DFT results

Within r²SCAN+rVV10, ZnBeTe2 in I-42d is found to have a ρ of 5.46 g/cm³, an energy relative to competing phases of 6 meV/atom and a cohesive energy of 3.14 eV/atom. Within band alignment in G0W0 (on r²SCAN's bands), the (101̄4) dolomite-type SrSnB₂O₆ surface in R3̄ (remark: about 0.9 eV more on a face of like energy) is found to have a G0W0 ionization potential of the most stable surface of 8.79 eV and a depth of the G0W0 conduction band minimum below the vacuum level at the most stable surface of 1.77 eV. The (112) surface of CdHfO3 in Pnma was studied in DFT-r2SCAN, where its surface energy σ equals 1.4 J/m2. Within DFT-r2SCAN, HfPd₃K₂Se₆ in R3̄m is found to have a net spin moment of 0.0 μ_B/atom. Na₆B₂O₇ in Pc was studied in DFT-HSE06, where its formation energy equals -1.8 eV/atom. Within DFT-r2SCAN, Nb₈Al₇MgSr₁₅KO₄₈ in R3m is found to have a net spin moment of 0.0 μ_B/atom. Within r²SCAN+rVV10, InTlTe in P3̄m1 is found to have a net spin moment of 0.0 μ_B/atom. Within DFT-r2SCAN, Ba2TaSb3 in Pnma is found to have a formation energy of -0.8 eV/atom.